Calculated properties

compound, case, theory, remark, result
amorphous In-Ga oxide (In:Ga = 1:2), "O atom (bonded to 1 In and 2 Ga; 2.68 Å from the defect) at interstitial H (charge +1; as a hydroxyl; nearest metals Ga at 2.4 Å, Ga at 2.5 Å, In at 2.5 Å, Ga at 2.6 Å and In at 2.8 Å)", HSE06 on r²SCAN geometries, such values missed their lab check; a learned potential made the glass, quadrupole coupling C_Q of ¹⁷O 5.78 MHz
amorphous In-Ga mixed oxide with a molar In-to-Ga ratio of 1:5, "O atom (bonded to 1 In and 2 Ga; 3.20 Å from the defect) at interstitial H (charge -1; as a hydroxyl; nearest metals Ga at 2.4 Å, In at 2.6 Å, Ga at 2.7 Å, Ga at 2.9 Å and Ga at 2.9 Å)", DFT-r2SCAN, "such values missed their lab check; a learned potential made the glass; metals trap two of the electrons, and in HSE06 such forms are almost never as stable as charge +1", quadrupole coupling C_Q of ¹⁷O 4.98 MHz; field-gradient asymmetry η 0.80
amorphous In-Ga oxide (In:Ga = 2:1), "O atom (bonded to 2 In and 1 Ga at 1.84 to 2.13 Å), defect-free, quenched sample 3", HSE06 on r²SCAN geometries, such values missed their lab check; a learned potential made the glass, quadrupole coupling C_Q of ¹⁷O 3.14 MHz
amorphous oxide with a metal composition of In:Ga:Zn = 2:3:1, "O atom (bonded to 3 In; 3.25 Å from the defect) at an O vacancy (charge 0; the missing O was bonded to 2 In and 2 Ga; nearest metals In at 1.9 Å, Ga at 1.9 Å, Ga at 2.4 Å, In at 2.4 Å and In at 3.6 Å)", DFT-r2SCAN, such values missed their lab check; a learned potential made the glass, quadrupole coupling C_Q of ¹⁷O 5.48 MHz; field-gradient asymmetry η 0.42
amorphous Ga-Zn mixed oxide with a molar Ga-to-Zn ratio of 1:5, "O atom (of a hydroxyl; neighbours Zn at 2.01 Å (which has 4 O), Zn at 2.05 Å (4 O), Zn at 2.16 Å (4 O); H at 1.002 Å; 1.0 Å from the defect) at interstitial H (charge +1; as a hydroxyl; nearest metals Zn at 2.3 Å, Zn at 2.3 Å, Zn at 2.4 Å, Zn at 2.6 Å and Zn at 2.9 Å)", DFT-r2SCAN, such values missed their lab check; a learned potential made the glass, quadrupole coupling C_Q of ¹⁷O -3.93 MHz; field-gradient asymmetry η 0.38
amorphous In-Zn mixed oxide with a molar In-to-Zn ratio of 5:1, "O atom (bonded to 3 In; 3.75 Å from the defect) at interstitial H (charge -1; as a hydroxyl; nearest metals Zn at 2.2 Å, In at 2.4 Å, In at 2.5 Å, In at 2.7 Å and In at 3.1 Å)", LAK on r²SCAN geometries, "such values missed their lab check; a learned potential made the glass; the structure isn't a minimum in HSE06; it may ionize in a larger cell; metals trap two of the electrons, and in HSE06 such forms are almost never as stable as charge +1; includes a lasting rearrangement of the glass", quadrupole coupling C_Q of ¹⁷O 5.34 MHz
amorphous In-Zn mixed oxide with a molar In-to-Zn ratio of 2:1, "O atom (bonded to 4 In; to 3 In and 1 Zn without the defect; 2.11 Å from the defect) at an O vacancy holding one H (charge -1; as H on metal; the missing O was bonded to 2 In and 2 Zn; nearest metals Zn at 2.1 Å, Zn at 2.2 Å, In at 2.5 Å, In at 2.5 Å and In at 3.2 Å)", DFT-r2SCAN, "such values missed their lab check; a learned potential made the glass; the structure isn't a minimum in HSE06; it may ionize in a larger cell; metals trap two of the electrons, and in HSE06 such forms are almost never as stable as charge +1; includes a lasting rearrangement of the glass", quadrupole coupling C_Q of ¹⁷O 5.10 MHz; field-gradient asymmetry η 0.42
amorphous Ga-Zn mixed oxide with a molar Ga-to-Zn ratio of 1:1, "O atom (bonded to 2 Ga and 1 Zn; 3.49 Å from the defect) at interstitial H (charge -1; as H on metal; nearest metals Zn at 1.7 Å, Zn at 1.8 Å, Ga at 3.0 Å, Ga at 3.1 Å and Ga at 3.1 Å)", HSE06 on r²SCAN geometries, such values missed their lab check; a learned potential made the glass; usually not the lowest form at this charge, quadrupole coupling C_Q of ¹⁷O 5.50 MHz